Calculated properties

We ran r²SCAN+rVV10 on a shorted FeCAP made of (001)-oriented Pca21 Hf0.5Zr0.5O2 and (111)-oriented, titanium-terminated TiN electrodes (8 cation planes thick, ordered alloy, rock-salt TiN strained to fit the film, abrupt single-domain model, polarization counted from cubic fluorite, polarized from bottom to top, with one added O atom between cation planes 6 and 7 from the bottom, one per 79 Å², neutral cell, planes counted from the interface that the polarization points away from) (remark: not checked against measurements; the film became distorted at an interface) and found that its DOS at the Fermi level in cation layer 1 is 0.23 per eV per cation, its DOS at the Fermi level in cation layer 2 is 0.013 per eV per cation, its DOS at the Fermi level in cation layer 3 is 0.0018 per eV per cation, its DOS at the Fermi level in cation layer 4 is 0.00028 per eV per cation, its DOS at the Fermi level in cation layer 5 is 0.0011 per eV per cation and its DOS at the Fermi level in cation layer 6 is 0.013 per eV per cation.
We ran rev-vdW-DF2//r²SCAN+rVV10 on the etch step CH3Cl(g) → CH3 (on 1 As) + Cl (on 1 In) (CH3Cl breaking its C-Cl bond) on unpassivated In0.5Ga0.5As(110) surface (A_cell = 1.46 nm²) (remark: not checked against measurements; the alloy is an ordered stand-in) and found that its energy of adsorption before reaction (negative = favourable) is -0.48 eV and its product energy relative to the separated reactants is -1.31 eV.
We ran r²SCAN on an O atom (bonded to 2 Ga and 1 Zn; 3.33 Å from the defect) at an O vacancy (charge +2; the missing O was bonded to 2 Ga and 1 Zn; nearest metals Ga at 1.6 Å, Ga at 2.4 Å, Zn at 2.7 Å, Ga at 3.0 Å and Ga at 3.5 Å) in amorphous mixed oxide of indium, gallium and zinc in the atomic proportions 1:4:1 (remark: not checked against measurements; a learned potential made the glass; includes a lasting rearrangement of the glass; without the cell's charged background, about 0.2 eV higher per unit of positive charge; with the core hole its sign may differ) and found that its initial-state chemical shift of the O 1s binding energy from its mean in the defect-free film is 0.61 eV and its initial-state O 1s core-level binding energy shift relative to the same atom in the defect-free structure is 0.30 eV.
We ran transition-state theory on r²SCAN+rVV10 on the etch step *Ga + *NH + HF(g) + H2O(g) → *Ga-F + *NH-H + H2O(g) (HF splitting its H-F bond over Ga and NH, with H2O as the proton's relay) on GaN(10-10), with one NH2 on each top Ga and one H on each top N (0.99 nm² cell) (remark: not checked against measurements; a lower path may exist; the products lie above the transition state) and found that its log10 of the rate constant in s⁻¹ for reaction from the adsorbed state at 25 °C is -29.2, its log10 of the rate constant in s⁻¹ for reaction from the adsorbed state at 250 °C is -10.9 and its log10 of the rate constant in s⁻¹ for reaction from the adsorbed state at 600 °C is -1.1.
When a surface O atom (bonded to 2 H and 3 Mg; donating 2 H bonds to O; 0.3 Å above the adsorbate-free surface's top heavy atom) beside reacted acetylacetone (enol) (split into C5H7O2 (with no bond to the surface) and H (on O)) on hydroxylated MgO(111) (13.1 bridging OH/nm²) (areal coverage of 1.09 per square nanometer) is calculated with r²SCAN ΔSCF on r²SCAN+rVV10 geometries (remark: other products may be lower), the O 1s core-level binding energy (CLBE, from the surface's pre-adsorption vacuum level, aligned to one measured peak) is 535.76 eV, the O 1s chemical shift referenced to the substrate's own O 1s line is 3.53 eV, the O 1s initial-state shift vs. the substrate line is 2.80 eV and the core-hole screening contribution to the O 1s BE shift relative to the substrate signal is 0.73 eV.
We ran r²SCAN-D4/SMD//B3LYP-D4 on the aqueous cleavage of the Si-H bond of Si(GeH3)3-H (a cluster model of SiGe) by water (helped by NH3) (3 further explicit waters, etchant at 1 mol/L, associative path) (remark: this method missed its lab check; the change with temperature is unreliable) and found that its log10(k_Eyring/s⁻¹) per bond at 80 °C with 1 mol/L etchant is -2.0.
When the reaction O-GeH3* + NH3 → O-GeH2(NH2)* + H2 (co-reactant's ligand exchange; following O-H* + Ge2H6 → O-GeH3* + GeH4; the grafted Ge is bonded to one O of the surface; GeH3 = germyl) on (101) surface of α-cristobalite SiO2 with 4.9 Q³ silanols per nm² (A_cell = 1.63 nm²) is calculated with transition-state theory on r²SCAN+rVV10 (remark: this method missed its lab check on barriers), the log10 of the reaction rate per free site (s⁻¹) from the gas phase at 1 Torr and 100 °C is -12.1, the log10 of the reaction rate per free site (s⁻¹) from the gas phase at 1 Torr and 200 °C is -9.5, the log10 of the reaction rate per free site (s⁻¹) from the gas phase at 1 Torr and 300 °C is -7.7, the log10 of the reaction rate per free site (s⁻¹) from the gas phase at 1 Torr and 400 °C is -6.5, the log10 of the rate constant (s⁻¹) for reaction from the adsorbed state at 100 °C is -11.2 and the log10 of the rate constant (s⁻¹) for reaction from the adsorbed state at 200 °C is -6.7.
When a pair made of Lu at the Hf position and C at the O position (LuHf–CO) in monoclinic HfO2 (space group P2_1/c) (charge 0, spin 1/2, on the O site with 3 Hf at a mean 2.08 Å, about C1 symmetry, nucleus: Lu with 6 O at 2.15 to 2.33 Å, part of the defect, 2.86 Å from the atom with the most spin) is calculated with PBEsol on HSE06 geometries, the spin-up minus spin-down electron count in the atom's Voronoi cell is 0.003 electrons.
We ran ωB97M-V//r²SCAN+rVV10 on the etch step *Zn + *SH + HCl(g) → *Zn-Cl + H2S(g) (HCl turning SH into H2S; once the site has reacted with 1 HCl) on sphalerite-type ZnS(110), clean surface (1.22 nm² slab cell) (remark: not checked against measurements; the product is barely a minimum) and found that its reaction energy before product desorption, relative to the separated reactants is 0.22 eV.
We ran transition-state theory on RPBE-D3(0) on r²SCAN+rVV10 geometries on one O2 molecule on suspended single-layer hexagonal BN containing a triangular four-atom vacancy, one N and its three neighbours removed, with 6 edge atoms each passivated by a single H (remark: not checked against measurements; rough, by a factor of ten or more; no tunnelling) and found that its common logarithm of the passage rate in s⁻¹ through one opening from gas at 1 bar and 25 °C is -12.1 and its common logarithm of the passage rate in s⁻¹ through one opening from gas at 1 bar and 400 °C is -2.5.
We ran transition-state theory on RPBE//r²SCAN+rVV10 on the reaction O-H* + (O)2Ti(OiPr)2* → (O)3Ti(OiPr)* + iPrOH (later ligand exchange; following O-H* + Ti(OiPr)4 → O-Ti(OiPr)3* + iPrOH and then O-H* + O-Ti(OiPr)3* → (O)2Ti(OiPr)2* + iPrOH; the grafted Ti is bonded to two O and one OH of the surface) on hydroxylated α-Al2O3(0001), with 15.3 bridging OH per nm² (1.37 nm² cell) (remark: r2SCAN+rVV10 missed its lab check on barriers; the products lie above the transition state) and found that its log₁₀(k/s⁻¹) from the initial state at 100 °C is 8.4, its log₁₀(k/s⁻¹) from the initial state at 200 °C is 9.3, its log₁₀(k/s⁻¹) from the initial state at 300 °C is 9.9 and its log₁₀(k/s⁻¹) from the initial state at 400 °C is 10.4.
We ran r²SCAN on O_i near the SiO2/4H-SiC interface, polar (0001) and (000-1) faces (4.6 Å into the 4H-SiC from interface 1, the Si face, (0001), of 4H-SiC against SiO2, bonded to 1 C + 1 Si at charge 0, bonded to 3 Si at charge -2, Fermi level at the VBM of 4H-SiC, against O2 molecules) (remark: one site in one model; a charge may be bound only by the small cell; not checked against measurements) and found that its formation energy of the -1 charge state is 3.33 eV.